Q: What does DFT-r2SCAN give for Va_{P} (q = 0) in a sheet of NiPS₃ (30-site supercell, all Δμ = 0 relative to the elemental phases) (remark: doubtful)?
A: The ΔEf is -0.68 eV.

Q: What does DFT-PBEsol give for a neutral Mg vacancy in dolomite CaMgC2O6 (R-3) (40-atom cell, from the pure elements)?
A: The ΔEf is 9.29 eV.

Task: estimate the PET-OMAD-S (machine-learned potential) result for Va_{N} (q = 0) (site 1 of 3) in Ta₂Nb₂CN₃ (P3m1) (32-site supercell, all Δμ = 0 relative to the elemental phases).
Answer: ΔEf 2.47 eV

Q: What does PBE+D3 give for a neutral Cd-on-Zn antisite in CdZnSe2 (R3m) (under +2% of biaxial strain in the (0001) plane ({111} on the underlying cubic axes), 28-atom cell, from the pure elements) (remark: doubtful: it includes the strain energy of another functional's geometry)?
A: The ΔEf is 0.01 eV.

Task: estimate the WC result for Va_{P} (q = 0) (next to 3 Mo and 3 Ta) in TaWMoP₃ (P3m1) (24-site supercell, all Δμ = 0 relative to the elemental phases) (remark: doubtful: it includes the strain energy of another functional's geometry).
Answer: ΔEf 3.89 eV

Q: What does SevenNet-l3i5+D3(BJ) (machine-learned potential) give for Ga_{Zn} (q = 0) in Zn₂GaAl₃O₈ (R-3m) (28-site supercell, all Δμ = 0 relative to the elemental phases)?
A: The ΔEf is 1.21 eV.

Task: estimate the optB86b-vdW result for Ge_{Sn} (q = 0) in SnGe₆Si (P3m1) (32-site supercell, all Δμ = 0 relative to the elemental phases) (remark: doubtful: it includes the strain energy of another functional's geometry).
Answer: ΔEf -0.48 eV

Q: What does DFT-PBEsol give for C_{Sn} (q = 0) (site 1 of 2) in Sn₂Si₇C (P1) (30-site supercell, all Δμ = 0 relative to the elemental phases)?
A: The ΔEf is 0.83 eV.